SG4 run on Sc4NiPt3Pd4Zn2Cd2 (space group Fmm2) (remark: doubtful: it includes the strain energy of another functional's geometry) finished: mixing energy relative to Sc2Pt2Pd2ZnCd and Sc2Ni2Pd2ZnCd in the P-4m2 structure = 2.455 meV/atom